DFT results

- MnO$_{2}$ (manganese dioxide) [No. 60]: r²SCAN+U b-axis electron effective mass 0.83 m₀, effective electron mass in the a direction 0.85 m₀, electron effective mass along c 2.4 m₀
- C$_{2}$H$_{10}$Cl$_{4}$CuN$_{2}$ [No. 14]: r²SCAN+rVV10 electron effective mass along c 2.0 m₀, b-axis electron effective mass 2.0 m₀
- Tl$_{2}$Ca$_{3}$O$_{6}$ [No. 55]: r2SCAN meta-GGA b-axis electron effective mass 0.29 m₀, electron effective mass along c 0.38 m₀, effective electron mass in the a direction 0.42 m₀
- Ra$_{2}$CuWO$_{6}$ [No. 139]: r2SCAN meta-GGA electron effective mass in the ab plane 2.0 m₀
- LiGdOSe [No. 129]: r2SCAN meta-GGA electron effective mass in the ab plane 1.9 m₀, electron effective mass along c 0.94 m₀
- LaAgOSe [No. 129]: r2SCAN meta-GGA electron effective mass in the ab plane 0.31 m₀, electron effective mass along c 0.37 m₀
- Na$_{3}$AuH$_{4}$ [No. 31]: r2SCAN meta-GGA effective electron mass in the a direction 0.43 m₀, b-axis electron effective mass 0.63 m₀, electron effective mass along c 0.92 m₀
- KMgTiCl$_{6}$ [No. 15]: r²SCAN+U+rVV10 CB effective mass m$_{e}$* at 4° from the a* direction 7.5 m₀, electron mass 4° off the c-axis 43 m₀